DFT results

r2SCAN run on Ru (space group P63/mmc, #194), Be replacing Ru at the I_1 fault, (0001) plane, (remark: this method missed its lab check; the reference site may not be converged) finished: Δγ per 1% of sites (dilute random solution estimate) = -9.6 mJ/m²
r2SCAN run on Cu (space group Fm-3m, #225), In_Cu at the ISF on the (111) plane (remark: this method missed its lab check) finished: Δγ per 1% of sites (dilute random solution estimate) = -4.3 mJ/m²
r2SCAN run on Ir (space group Fm-3m, #225), substitutional Li solute on the Ir site at a coherent (111) twin boundary (remark: this method missed its lab check) finished: Δγ per 1% of sites (dilute random solution estimate) = -10.5 mJ/m²
r2SCAN run on Pt (space group Fm-3m, #225), substitutional Al solute on the Pt site at a coherent (111) twin boundary (remark: this method missed its lab check) finished: Δγ per 1% of sites (dilute random solution estimate) = -1.5 mJ/m²
r²SCAN (VASP) run on Al (space group Fm-3m), La on Al's site at the coherent twin boundary on (111) (remark: this method missed its lab check; the reference site may not be converged) finished: Δγ per 1% of sites (dilute random solution estimate) = -10.1 mJ/m²